Computed values

| compound | symmetry | method | result |
|---|---|---|---|
| MgZnSi2Sb2P2 | C2, #5 | PET-OMAD-S (machine-learned potential) | bulk elastic modulus 61 GPa |
| RbMoF6 | R-3, #148 | DFT-PBEsol | aggregate shear-wave velocity V_S 1.249 km s⁻¹; Debye temperature from elastic constants 162.1 K |
| In2AlNSb2 | P3m1, #156 | DFT-PBEsol | DOS near E_F (about ±0.2 eV) 0.223 states/eV per atom; G_Hill 17.79 GPa; Hill-averaged Young's modulus 48.16 GPa; elastic modulus C11 73.36 GPa; elastic modulus C12 41.40 GPa; elastic modulus C13 39.62 GPa |
| Cs2MnF5 | P4/mmm | hybrid DFT (HSE06) | computed VBM–CBM gap 4.20 eV |